4H-SiC, complex formed by antisite C on the Si sublattice and Mg on the Si site, Si(k) and Si(k) sites, total magnetization 1 μ_B (q = -1) and 0 μ_B (q = -2) | HISS + one-dimensional multiphonon theory with HSE06 coupling (remark: other routes probably dominate; such values missed their lab check badly, and real capture can be far faster) | direct multiphonon capture cross-section at 300 K (electron capture at charge -1): 2.2e-22 cm²
wurtzite AlN, complex formed by Si on the Al site and an Al monovacancy, N↑ − N↓ equivalent to 2 μB at q = 0 and 1 μB at q = -1 | HISS + one-dimensional multiphonon theory with HSE06 coupling (remark: from an extrapolated curve; other routes probably dominate; such values missed their lab check badly, and real capture can be far faster) | direct multiphonon capture cross-section at 300 K (hole capture at charge -1): 8.8e-20 cm²
beta-Ga2O3 (C2/m), P on O's site, on the O site with 3 Ga neighbours at a mean 1.87 Å, net spin 1 μB at charge +2 and 0 μB at charge +1, in a metastable form at charge +2 | HSE06 + one-dimensional multiphonon theory (remark: one charge is never the lowest (negative U); the host also self-traps holes; from an extrapolated curve; the repulsion is overstated; such values missed their lab check badly, and real capture can be far faster) | direct multiphonon capture cross-section at 300 K (hole capture at charge +1): 1.8e-20 cm² | direct multiphonon capture cross-section at 150 K (hole capture at charge +1): 6.6e-22 cm² | direct multiphonon capture cross-section at 450 K (hole capture at charge +1): 7.9e-20 cm² | direct multiphonon capture coefficient at 300 K (hole capture at charge +1): 1.1e-13 cm³/s | activation energy of the capture cross-section near 300 K (hole capture at charge +1): 0.10 eV
wurtzite GaN (P63mc), In on Ga's site next to interstitial N, net spin 1 μB at charge 0 and 0 μB at charge -1 | r²SCAN + one-dimensional multiphonon theory with HSE06 coupling (remark: the pair isn't bound at some charges; such values missed their lab check badly, and real capture can be far faster) | direct multiphonon capture cross-section at 300 K (electron capture at charge 0): 7.1e-17 cm²
monoclinic HfO2, complex formed by an O monovacancy and H in an interstitial position, 3-fold Hf-coordinated O site, mean distance 2.08 Å, total magnetic moment 1 μB for q = 0 and 0 μB for q = -1, metastable configuration for q = -1 | DD-r²SCAN + one-dimensional multiphonon theory with HSE06 coupling (remark: one charge is never the lowest (negative U); one vibration describes it poorly; other routes probably dominate; such values missed their lab check badly, and real capture can be far faster) | direct multiphonon capture cross-section at 300 K (electron capture at charge 0): 5e-16 cm²
β-Si3N4 (P63/m), Ge on Si's site next to P on Si's site, net spin 1 μB at charge 0 and 0 μB at charge -1, in a metastable form at charge -1 | HSE06 + one-dimensional multiphonon theory (remark: one charge is never the lowest (negative U); near or past the s-wave limit, so it only shows fast capture; such values missed their lab check badly, and real capture can be far faster) | direct multiphonon capture cross-section at 300 K (electron capture at charge 0): 1.2e-13 cm² | direct multiphonon capture cross-section at 150 K (electron capture at charge 0): 1.6e-13 cm² | direct multiphonon capture cross-section at 450 K (electron capture at charge 0): 9.5e-14 cm² | direct multiphonon capture coefficient at 300 K (electron capture at charge 0): 1.6e-06 cm³/s | activation energy of the capture cross-section near 300 K (electron capture at charge 0): -0.01 eV
alpha-Al2O3 (No. 167), Mo in an interstitial position, N↑ − N↓ equivalent to 1 μB at q = +1 and 0 μB at q = 0 | r²SCAN + one-dimensional multiphonon theory with HSE06 coupling (remark: other routes probably dominate; depends on where the coupling is taken; such values missed their lab check badly, and real capture can be far faster) | direct multiphonon capture cross-section at 300 K (electron capture at charge +1): 5.5e-17 cm²
HfZrO4 (No. 7), N in an interstitial position, N↑ − N↓ equivalent to 1 μB at q = -2 and 0 μB at q = -3 | HISS + one-dimensional multiphonon theory with HSE06 coupling (remark: one charge is never the lowest (negative U); the same atoms are lower as another defect; the host also self-traps holes; from an extrapolated curve; other routes probably dominate; such values missed their lab check badly, and real capture can be far faster) | direct multiphonon capture cross-section at 300 K (hole capture at charge -3): 1.4e-22 cm²
c-BN, antisite B on the N sublattice, N↑ − N↓ equivalent to 1 μB at q = -1 and 0 μB at q = -2 | r²SCAN + one-dimensional multiphonon theory with HSE06 coupling (remark: the carrier changes its orbital on the way; from an extrapolated curve; other routes probably dominate; such values missed their lab check badly, and real capture can be far faster) | direct multiphonon capture cross-section at 300 K (hole capture at charge -2): 5.8e-21 cm²
diamond cubic Si (Fd-3m), As on Si's site next to interstitial Si, net spin 1 μB at charge +2 and 0 μB at charge +1, in a metastable form at charge +1 | HSE06 + one-dimensional multiphonon theory (remark: one charge is never the lowest (negative U); it has rearranged away from the named sites; the pair isn't bound at some charges; from an extrapolated curve; such values missed their lab check badly, and real capture can be far faster) | direct multiphonon capture cross-section at 300 K (hole capture at charge +1): 6.2e-17 cm² | direct multiphonon capture cross-section at 150 K (hole capture at charge +1): 2.7e-17 cm² | direct multiphonon capture cross-section at 450 K (hole capture at charge +1): 8e-17 cm² | direct multiphonon capture coefficient at 300 K (hole capture at charge +1): 9.6e-10 cm³/s | activation energy of the capture cross-section near 300 K (hole capture at charge +1): 0.02 eV
α-quartz SiO2 (P3221), Zr on Si's site next to Zr on Si's site, net spin 0 μB at charge 0 and 1 μB at charge -1, in a metastable form at charge -1 | HSE06 + one-dimensional multiphonon theory (remark: the same atoms are lower as another defect; the pair isn't bound at some charges; one vibration describes it poorly; such values missed their lab check badly, and real capture can be far faster) | direct multiphonon capture cross-section at 300 K (electron capture at charge 0): 7.6e-18 cm² | direct multiphonon capture cross-section at 150 K (electron capture at charge 0): 5.2e-20 cm² | direct multiphonon capture cross-section at 450 K (electron capture at charge 0): 5.1e-17 cm² | direct multiphonon capture coefficient at 300 K (electron capture at charge 0): 1.3e-10 cm³/s | activation energy of the capture cross-section near 300 K (electron capture at charge 0): 0.14 eV
cubic In2O3, Pd on the In site, In site in a shell of 6 O, mean radius 2.18 Å, charge states +1 and 0 with net moments of 0 μB and 1 μB respectively | DD-r²SCAN + one-dimensional multiphonon theory with HSE06 coupling (remark: other routes probably dominate; such values missed their lab check badly, and real capture can be far faster) | direct multiphonon capture cross-section at 300 K (electron capture at charge +1): 5.1e-16 cm²